crystal	system	method	remark	result
clean TiN(100) surface after uptake of 1.4 I atoms/nm²	reaction 1/2 I2(g) → I(surface), 0.71 nm² surface cell	RPBE//r²SCAN+rVV10	not checked against measurements	mean differential reaction energy over the range from zero to this coverage -1.49 eV
fluorinated anatase TiO2(101), with 5.2 terminal F and 5.2 bridging F per nm², after adsorbing 3.4 HF per nm²	reaction HF(g) → HF(surface, split or whole), 1.16 nm² cell	RPBE//r²SCAN+rVV10	not checked against measurements; a rebuilt layer, which a real surface needn't reach	mean differential reaction energy over the range from zero to this coverage -0.50 eV; mean differential reaction energy over the coverage step from 1.7 per nm² to this coverage -0.58 eV
diamond(100)-(2×1), with one H on each dimer atom, after adsorbing 2.0 O per nm²	reaction H2O(g) → O(surface) + H2(g), 1.01 nm² surface cell	HSE06//r²SCAN+rVV10	r2SCAN+rVV10 missed its lab check on metals; a rebuilt layer, which a real surface needn't reach	mean differential reaction energy over the range from zero to this coverage 0.96 eV
initially bare Ir(100), after adsorbing 10.2 I per nm²	reaction 1/2 I2(g) → I(surface), 1.18 nm² cell	RPBE//r²SCAN+rVV10	r2SCAN+rVV10 missed its lab check; a rebuilt layer, which a real surface needn't reach	mean differential reaction energy over the range from zero to this coverage -0.76 eV; mean differential reaction energy over the coverage step from 6.8 per nm² to this coverage 0.09 eV
reconstruction of the clean β-phase Si3N4 (0001) face, after HF adsorption (1.3 molecules nm⁻²)	reaction HF(g) → HF(surface, split or whole), 1.50 nm² surface cell	r²SCAN+rVV10	not checked against measurements; its edge-sharing tetrahedra may be unusually reactive	mean differential reaction energy over the range from zero to this coverage -4.34 eV; mean differential reaction energy over the coverage step from 0.7 per nm² to this coverage -4.35 eV
initially bare Nb(110), after adsorbing 3.3 I per nm²	reaction HI(g) → I(surface) + 1/2 H2(g), 0.92 nm² cell	rev-vdW-DF2//r²SCAN+rVV10	r2SCAN+rVV10 missed its lab check	mean differential reaction energy over the range from zero to this coverage -2.91 eV
initially clean NiSi(010) (Pnma setting, b the shortest axis) after adsorption of 3.5 S/nm²	reaction S(g) → S(surface), 1.13 nm² surface cell	RPBE//r²SCAN+rVV10	not checked against measurements; a rebuilt layer, which a real surface needn't reach; the starting surface has a lower form	mean differential reaction energy over the range from zero to this coverage -4.48 eV
Ge(111), each top Ge atom capped by one H, after adsorption of 0.8 HCl nm⁻²	reaction HCl(g) → HCl(surface, split or whole), 1.25 nm² surface cell	rev-vdW-DF2//r²SCAN+rVV10	r2SCAN+rVV10 missed its lab check on metals; a rebuilt layer, which a real surface needn't reach	mean differential reaction energy over the range from zero to this coverage 0.00 eV
initially bare Rh(111), after adsorbing 4.0 O per nm²	reaction O(g) → O(surface), 0.75 nm² cell	r²SCAN+rVV10	this method missed its lab check; r2SCAN+rVV10's magnetism here may be an artefact	mean differential reaction energy over the range from zero to this coverage -5.11 eV
clean Mo(211) surface after uptake of 6.2 N atoms/nm²	reaction NH3(g) → N(surface) + 3/2 H2(g), 0.97 nm² surface cell	r²SCAN+rVV10	this method missed its lab check; r2SCAN+rVV10's magnetism here may be an artefact	mean differential reaction energy over the range from zero to this coverage -0.70 eV
initially bare Si-Co-Si-trilayer-terminated CoSi2(111) after adsorption of 3.6 Cl per nm²	reaction 1/2 Cl2(g) → Cl(surface), 1.10 nm² surface cell	rev-vdW-DF2//r²SCAN+rVV10	not checked against measurements	mean differential reaction energy over the range from zero to this coverage -1.92 eV; mean differential reaction energy over the coverage step from 0.9 per nm² to this coverage -1.94 eV
clean NbN(100) surface after uptake of 7.7 H atoms/nm²	reaction 1/2 H2(g) → H(surface), 0.78 nm² surface cell	rev-vdW-DF2//r²SCAN+rVV10	not checked against measurements; a rebuilt layer, which a real surface needn't reach	mean differential reaction energy over the range from zero to this coverage -0.04 eV; mean differential reaction energy over the coverage step from 5.2 per nm² to this coverage -0.13 eV